Simulation summary

| Formula | Symmetry | Functional | Calculated band gap [eV] |
|---|---|---|---|
| Cd2HgS2Te | P3m1 | CAM-B3LYP | 2.65 |